Calculated properties

- monoclinic HfO2 (space group P21/c), Ca on Hf's site next to Ti on Hf's site, charge -2: r²SCAN QTAIM charge of a single O atom 0.8 Å away from the defect centre -1.17 e, QTAIM charge of a single O atom 2.3 Å away from the defect centre -1.26 e, QTAIM charge of a single O atom 2.4 Å away from the defect centre -1.25 e, QTAIM charge of a single O atom 2.5 Å away from the defect centre -1.35 e, O QTAIM charge (single atom, 3.0 Å from the defect centre, lower-valued of 2 site types there) -1.34 e, partial charge q from Bader analysis of one O atom 3.0 Å away from the defect center, the higher in signed value of 2 types there -1.28 e